First-principles data

## PtSrSb₂ in P2₁/m, no. 11
r2SCAN+rVV10 results
C_abs/V of a small sphere in water (400–700 nm): 19 μm²/μm³
C_abs/V of a small sphere in water (700–1350 nm): 7.6 μm²/μm³

## V₂ZrB₄ in Immm, no. 71
r2SCAN results
C_abs/V of a small sphere in water (400–700 nm): 13 μm²/μm³
C_abs/V of a small sphere in water (700–1350 nm): 4.6 μm²/μm³

## Pd₃LaSi in Imma, no. 74
r2SCAN results
C_abs/V of a small sphere in water (400–700 nm): 19 μm²/μm³
C_abs/V of a small sphere in water (700–1350 nm): 5.2 μm²/μm³

## Hf3ZnIn2 in P4/mmm
r2SCAN results
C_abs/V of a small sphere in water (400–700 nm): 15 μm²/μm³
C_abs/V of a small sphere in water (700–1350 nm): 6.5 μm²/μm³